| formula | case | method | remark | energy relative to the mean of the two neighbouring charge states (positive if this form is never stable) [eV] |
|---|---|---|---|---|
| amorphous Ga-Zn oxide (Ga:Zn = 2:1) | O vacancy holding one H (charge 0; as H on metal; the missing O was bonded to 2 Ga and 1 Zn; nearest metals Ga at 1.7 Å, Ga at 2.1 Å, Zn at 2.2 Å, Ga at 3.1 Å and Ga at 3.3 Å) | HSE06 | not checked against measurements; a learned potential made the glass; it may ionize in a larger cell | 0.64 |